{"compound": "monoclinic hafnium oxide", "space_group": "P21/c, monoclinic", "system": "O-site F (F_{O}), charge 0, spin 1/2, on the O site with 3 Hf at a mean 2.08 Å, about C1 symmetry, nucleus: O with 4 Hf at 2.12 to 2.28 Å, 2.13 Å from the atom with the most spin", "method": "PBEsol on HSE06 geometries", "isotropic ¹⁷O hyperfine constant A_iso [MHz]": -1.10, "¹⁷O axial hyperfine parameter b with A∥ = a + 2b [MHz]": -6.07, "CQ(¹⁷O) [MHz]": 0.33, "local spin population from Voronoi analysis [electrons]": 0.077}
{"compound": "monoclinic IGZO", "space_group": "P2/m, monoclinic", "system": "pair made of antisite Zn on the Ga sublattice and antisite Zn on the Ga sublattice (Zn_{Ga}–Zn_{Ga}), Ga and Zn ordered in rows, charge -1, spin 1/2, about Cs symmetry, nucleus: O with 1 Ga at 1.88 Å and 2 Zn at 1.94 to 1.97 Å, 2.81 Å from the atom with the most spin, mean of 2 alike", "method": "hybrid DFT (HSE06)", "isotropic ¹⁷O hyperfine constant A_iso [MHz]": -5.01, "¹⁷O axial hyperfine parameter b with A∥ = a + 2b [MHz]": -6.40, "CQ(¹⁷O) [MHz]": 3.92, "asymmetry of the EFG tensor": 0.61, "local spin population from Voronoi analysis [electrons]": 0.034, "s-projected spin magnetization within the atom's PAW sphere [electrons]": 0.001}
{"compound": "alpha-quartz silica", "space_group": "P3221, trigonal", "system": "Si-site Al (Al_{Si}), charge +1, spin 1, about C2 symmetry, nucleus: O with 2 Si at 1.59 to 1.64 Å, 2.55 Å from the atom with the most spin, mean of 2 alike", "method": "DD-PBE0 on HSE06 geometries", "remark": "HSE06, which gave the structure, may spread the hole too far", "isotropic ¹⁷O hyperfine constant A_iso [MHz]": -1.76, "¹⁷O axial hyperfine parameter b with A∥ = a + 2b [MHz]": -4.22, "CQ(¹⁷O) [MHz]": -5.26, "local spin population from Voronoi analysis [electrons]": 0.042}
{"compound": "bixbyite indium oxide", "system": "N in an interstitial position (N_{i}), charge 0, spin 1/2, about C1 symmetry, nucleus: O with 4 In at 2.14 to 2.25 Å, 2.78 Å from the atom with the most spin", "method": "hybrid DFT (HSE06)", "isotropic ¹⁷O hyperfine constant A_iso [MHz]": -6.72, "¹⁷O axial hyperfine parameter b with A∥ = a + 2b [MHz]": -3.43, "CQ(¹⁷O) [MHz]": 2.21, "asymmetry of the EFG tensor": 0.34, "local spin population from Voronoi analysis [electrons]": 0.018, "s-projected spin magnetization within the atom's PAW sphere [electrons]": 0.001}
{"compound": "corundum (alumina)", "system": "Al-site P (P_{Al}), charge +1, spin 1/2, about C3 symmetry, nucleus: O with 1 P at 1.64 Å and 3 Al at 1.94 to 2.16 Å, 1.64 Å from the atom with the most spin, mean of 3 alike", "method": "hybrid DFT (HSE06)", "remark": "this charge is never the stable one", "isotropic ¹⁷O hyperfine constant A_iso [MHz]": -50.7, "¹⁷O axial hyperfine parameter b with A∥ = a + 2b [MHz]": -9.57, "CQ(¹⁷O) [MHz]": -6.08, "asymmetry of the EFG tensor": 0.45, "local spin population from Voronoi analysis [electrons]": 0.053, "s-projected spin magnetization within the atom's PAW sphere [electrons]": 0.006}
{"compound": "beta-gallium oxide", "system": "O-site As (As_{O}), charge +2, spin 1/2, on the O site with 3 Ga at a mean 1.91 Å, about C1 symmetry, nucleus: O with 1 As at 1.83 Å and 2 Ga at 1.93 to 2.13 Å, 1.83 Å from the atom with the most spin", "method": "hybrid DFT (HSE06)", "remark": "this charge is never the stable one", "isotropic ¹⁷O hyperfine constant A_iso [MHz]": -6.04, "¹⁷O axial hyperfine parameter b with A∥ = a + 2b [MHz]": -9.87, "CQ(¹⁷O) [MHz]": -6.45, "asymmetry of the EFG tensor": 0.88, "local spin population from Voronoi analysis [electrons]": 0.049, "s-projected spin magnetization within the atom's PAW sphere [electrons]": 0.001}
{"compound": "monoclinic zirconia", "system": "Zr-site La (La_{Zr}), charge +2, spin 3/2, about C1 symmetry, nucleus: O with 1 O at 2.10 Å and 4 Zr at 2.22 to 2.45 Å, 7.07 Å from the atom with the most spin", "method": "r2SCAN on HSE06 geometries", "remark": "a lower, rearranged state exists; in a test radical the isotropic part was over 25% off the all-electron value", "isotropic ¹⁷O hyperfine constant A_iso [MHz]": -30.4, "¹⁷O axial hyperfine parameter b with A∥ = a + 2b [MHz]": -23.1}
{"compound": "zinc oxide", "system": "Zn-site Pt (Pt_{Zn}), charge +2, spin 1, about C3v symmetry, nucleus: O with 1 Pt at 2.01 Å and 3 Zn at 2.02 to 2.07 Å, 2.01 Å from the atom with the most spin, mean of 3 alike", "method": "hybrid DFT (HSE06)", "remark": "the ground state is unsure", "isotropic ¹⁷O hyperfine constant A_iso [MHz]": -27.9, "¹⁷O axial hyperfine parameter b with A∥ = a + 2b [MHz]": 11.7, "CQ(¹⁷O) [MHz]": -5.84, "asymmetry of the EFG tensor": 0.67, "local spin population from Voronoi analysis [electrons]": 0.278, "s-projected spin magnetization within the atom's PAW sphere [electrons]": 0.008}
{"compound": "monoclinic HZO", "space_group": "Pc, monoclinic", "system": "H in an interstitial position (H_{i}), polar orthorhombic phase, Hf and Zr in alternate (001) planes, charge 0, spin 1/2, about C1 symmetry, nucleus: O with 2 Hf at 2.12 to 2.27 Å and 2 Zr at 2.14 to 2.22 Å, 2.22 Å from the atom with the most spin", "method": "r2SCAN on HSE06 geometries", "remark": "this charge is never the stable one; in a test radical the isotropic part was over 25% off the all-electron value", "isotropic ¹⁷O hyperfine constant A_iso [MHz]": -16.0, "¹⁷O axial hyperfine parameter b with A∥ = a + 2b [MHz]": -6.40}
{"compound": "rutile tin dioxide", "system": "Sn-site Fe (Fe_{Sn}), charge 0, spin 2, about D2h symmetry, nucleus: O with 1 Fe at 1.91 Å and 2 Sn at 2.11 to 2.12 Å, 1.91 Å from the atom with the most spin, mean of 4 alike", "method": "DD-PBE0 on HSE06 geometries", "isotropic ¹⁷O hyperfine constant A_iso [MHz]": -6.01, "¹⁷O axial hyperfine parameter b with A∥ = a + 2b [MHz]": 3.05, "CQ(¹⁷O) [MHz]": 7.23, "local spin population from Voronoi analysis [electrons]": -0.003}
{"compound": "orthorhombic disilicon dinitride oxide", "space_group": "Cmc21, orthorhombic", "system": "pair made of H in an interstitial position and antisite O on the N sublattice (H_{i}–O_{N}), charge +1, spin 1/2, about C1 symmetry, nucleus: O with 2 Si at 1.60 to 1.65 Å, 2.34 Å from the atom with the most spin", "method": "hybrid DFT (HSE06)", "remark": "this charge is never the stable one", "isotropic ¹⁷O hyperfine constant A_iso [MHz]": -26.5, "¹⁷O axial hyperfine parameter b with A∥ = a + 2b [MHz]": -5.19, "CQ(¹⁷O) [MHz]": -5.48, "asymmetry of the EFG tensor": 0.16, "local spin population from Voronoi analysis [electrons]": 0.030, "s-projected spin magnetization within the atom's PAW sphere [electrons]": 0.003}
{"compound": "anatase TiO2", "space_group": "I41/amd", "system": "Ge on Ti's site, charge +1, spin 1/2, about Cs symmetry, nucleus: O with 1 Ge at 1.88 Å and 2 Ti at 1.93 to 2.04 Å, 2.64 Å from the atom with the most spin, mean of 2 alike", "method": "PBEsol on HSE06 geometries", "isotropic ¹⁷O hyperfine constant A_iso [MHz]": -5.48, "¹⁷O axial hyperfine parameter b with A∥ = a + 2b [MHz]": -12.2, "CQ(¹⁷O) [MHz]": -3.17, "local spin population from Voronoi analysis [electrons]": 0.077}
{"compound": "hexagonal lanthanum oxide", "space_group": "P-3m1, trigonal", "system": "pair made of H in an interstitial position and an O vacancy defect (H_{i}–Vac_{O}), charge -2, spin 3/2, on the O site with 4 La at a mean 2.39 Å, about C3v symmetry, nucleus: O with 4 La at 2.33 to 2.43 Å, 4.65 Å from the atom with the most spin, mean of 6 alike", "method": "PBEsol on HSE06 geometries", "remark": "the ground state is unsure", "isotropic ¹⁷O hyperfine constant A_iso [MHz]": -0.34, "¹⁷O axial hyperfine parameter b with A∥ = a + 2b [MHz]": -0.46, "CQ(¹⁷O) [MHz]": 0.57, "local spin population from Voronoi analysis [electrons]": 0.039}
{"compound": "magnesium oxide", "system": "O-site C (C_{O}), charge +3, spin 1/2, about Cs symmetry, nucleus: O with 6 Mg at 1.90 to 2.20 Å, 3.09 Å from the atom with the most spin, mean of 2 alike", "method": "PBEsol on HSE06 geometries", "remark": "this charge is never the stable one", "isotropic ¹⁷O hyperfine constant A_iso [MHz]": -2.43, "¹⁷O axial hyperfine parameter b with A∥ = a + 2b [MHz]": -1.57, "CQ(¹⁷O) [MHz]": 0.67, "local spin population from Voronoi analysis [electrons]": 0.009}
{"compound": "hexagonal germanium dioxide", "system": "O-site N (N_{O}), charge 0, spin 1/2, about C1 symmetry, nucleus: O with 2 Ge at 1.74 to 1.75 Å, 2.84 Å from the atom with the most spin", "method": "DD-PBE0 on HSE06 geometries", "isotropic ¹⁷O hyperfine constant A_iso [MHz]": -0.55, "¹⁷O axial hyperfine parameter b with A∥ = a + 2b [MHz]": -2.28, "CQ(¹⁷O) [MHz]": -7.49, "local spin population from Voronoi analysis [electrons]": 0.009}